Calculated properties

The (Pt_Si + Al_Si) complex in Si (charge 0, spin 1/2, about C1 symmetry, nucleus: Si with 1 Pt at 2.34 Å and 3 Si at 2.34 to 2.39 Å, 4.02 Å from the atom with the most spin) was studied in DD-PBE0 on HSE06 geometries (remark: the isotropic part lacks core polarization), where its ²⁹Si Fermi contact term equals -23.1 MHz and its anisotropic ²⁹Si hyperfine constant b (A∥ = a + 2b) equals -8.22 MHz.